Calculated properties

TaCr$_{2}$O$_{6}$ in Pna2$_{1}$ by r²SCAN+U+rVV10 fit to orders => magnon bandwidth from energy mapping 264 meV, paramagnetic Curie temperature θ$_{p}$ by total-energy mapping of magnetic orders 660 K, magnon stiffness by total-energy mapping analysis 132 meV Å²
MnF$_{3}$ in C2/c by r²SCAN+U fit to orders => magnon bandwidth from energy mapping 58 meV, paramagnetic Curie temperature θ$_{p}$ by total-energy mapping of magnetic orders 216 K, magnon stiffness by total-energy mapping analysis 52 meV Å² [measured: Curie-Weiss temperature = 8 K (Curie-Weiss fit above about 50 K, magnetic susceptibility)]
NiBaOF$_{2}$ in P4/mmm by r²SCAN+U fit to orders => magnon bandwidth from energy mapping 87 meV, paramagnetic Curie temperature θ$_{p}$ by total-energy mapping of magnetic orders -378 K, magnon speed from a fit to the energies of magnetic configurations 32.2 km/s, Néel temperature in the mean-field approximation from a fit to the energies of magnetic configurations 337 K
RuV2O6 in P42/mnm, transition: Curie by r²SCAN+U fit to orders => magnon bandwidth from energy mapping 135 meV, magnon stiffness by total-energy mapping analysis 66 meV Å²